DFT results

r2SCAN run on BaGe2Rh2 (I4/mmm, no. 139) finished: elongation of the Wulff polyhedron = 1, flatness of the Wulff polyhedron = 1.58, area fraction of the dominant facet family in the Wulff shape = 41 %, weighted surface energy γ̄ (Wulff shape) = 1.06 J/m^2, formation energy of a 5 nm nanoparticle = -0.639 eV per atom, sphericity of the Wulff shape = 0.92
r2SCAN+rVV10 run on Al3In3S8Si (P-1, no. 2) finished: elongation of the Wulff polyhedron = 1.06, flatness of the Wulff polyhedron = 3.5, area fraction of the dominant facet family in the Wulff shape = 62 %, weighted surface energy γ̄ (Wulff shape) = 0.24 J/m^2, formation energy of a 5 nm nanoparticle = -0.824 eV per atom
r2SCAN run on AlO4Re (P2_1/c, no. 14) finished: elongation of the Wulff polyhedron = 1.18, flatness of the Wulff polyhedron = 1.02, area fraction of the dominant facet family in the Wulff shape = 27 %, weighted surface energy γ̄ (Wulff shape) = 1.71 J/m^2, formation energy of a 5 nm nanoparticle = -2.240 eV per atom, sphericity of the Wulff shape = 0.95
r2SCAN run on Co4Ga (P-1, no. 2) finished: elongation of the Wulff polyhedron = 1.09, flatness of the Wulff polyhedron = 1.01, weighted surface energy γ̄ (Wulff shape) = 2.01 J/m^2, formation energy of a 5 nm nanoparticle = 0.162 eV per atom, sphericity of the Wulff shape = 0.93
r2SCAN run on Hf6Zr2N (Fm-3m) finished: elongation of the Wulff polyhedron = 1, flatness of the Wulff polyhedron = 1, area fraction of the dominant facet family in the Wulff shape = 47 %, weighted surface energy γ̄ (Wulff shape) = 1.80 J/m^2, formation energy of a 5 nm nanoparticle = -0.094 eV per atom, sphericity of the Wulff shape = 0.94
r2SCAN run on Bi2CaO5 (Pbca, no. 61) (remark: with most of the surface rearranged) finished: elongation of the Wulff polyhedron = 1.07, flatness of the Wulff polyhedron = 1.08, area fraction of the dominant facet family in the Wulff shape = 27 %, weighted surface energy γ̄ (Wulff shape) = 0.76 J/m^2, formation energy of a 5 nm nanoparticle = -1.580 eV per atom, sphericity of the Wulff shape = 0.95
r2SCAN+rVV10 run on As3In4Se (I-42m, no. 121) finished: elongation of the Wulff polyhedron = 1.08, flatness of the Wulff polyhedron = 1, area fraction of the dominant facet family in the Wulff shape = 33 %, weighted surface energy γ̄ (Wulff shape) = 0.46 J/m^2, formation energy of a 5 nm nanoparticle = -0.222 eV per atom, sphericity of the Wulff shape = 0.95
r2SCAN run on O8RuTi3 (Immm, no. 71) finished: elongation of the Wulff polyhedron = 1.69, flatness of the Wulff polyhedron = 1.13, area fraction of the dominant facet family in the Wulff shape = 36 %, weighted surface energy γ̄ (Wulff shape) = 0.95 J/m^2, formation energy of a 5 nm nanoparticle = -2.659 eV per atom, sphericity of the Wulff shape = 0.85